DFT results

GFN1-xTB (tight binding) gives Ga5 In1 P6 in Pmm2, #25 a lowest optical phonon at the zone centre (negative if imaginary) of 56.38 cm⁻¹. revPBE0+SOC gives As7 Ga6 In1 in R3m, #160 a calculated band gap of 1.4 eV.